Computed values

Task: estimate the ωB97M-V//ωB97X-D3(BJ) result for gaseous Zr(MeCp)Me(OMe) (name: methoxo(methyl)(methylcyclopentadienyl)zirconium).
Answer: energy of the optimised cation relative to the vertically ionised molecule -0.18 eV and change in anion energy upon geometry optimization from the neutral structure -0.03 eV

Task: estimate the ωB97M-V//ωB97X-D3(BJ) result for gaseous AlClBr (name: bromochloroaluminium).
Answer: energy of the optimised cation relative to the vertically ionised molecule -0.98 eV and change in anion energy upon geometry optimization from the neutral structure -0.54 eV